* δ-MoN [P63mc], neutral interstitial N, supercell of 32 atoms, under nitrogen-rich conditions: DFT-LDA (remark: doubtful: it includes the strain energy of another functional's geometry) E_form 6.35 eV
* FeLaSi [P4/nmm], neutral missing Si atom, 24-atom simulation cell, with respect to the elemental phases: GGA-PBEsol E_form 4.14 eV
* TiMg2GeO6 [R3], neutral Ge antisite on the Mg site (site 2 of 2), 40-atom simulation cell, with respect to the elemental phases: MACE-MPA-0 (machine-learned potential) E_form 4.00 eV
* Mg3Sr3N4 [P2/m], neutral missing Mg atom (10-fold site), 30-atom simulation cell, with respect to the elemental phases: r2SCAN meta-GGA (remark: doubtful: it includes the strain energy of another functional's geometry) E_form 3.92 eV
* δ-Al3Pd2 [P-3m1], neutral Al antisite on the Pd site, supercell of 30 atoms, under palladium-rich conditions: r2SCAN meta-GGA (remark: doubtful: it includes the strain energy of another functional's geometry) E_form 3.43 eV
* VNbN2 [Pmma], neutral Nb antisite on the vanadium site, 32-atom simulation cell, with respect to the elemental phases: SevenNet-0 (machine-learned potential) E_form 0.04 eV
* TaGe2 [P3212], neutral Ge-on-Ta antisite, 27-atom cell, Ta-rich: GGA-PBE E_form 3.43 eV
* HfTe2 [P-3m1], neutral interstitial Te, supercell of 27 atoms, under hafnium-rich conditions: PET-OMat-S (machine-learned potential) (remark: doubtful: it includes the strain energy of another functional's geometry) E_form 4.70 eV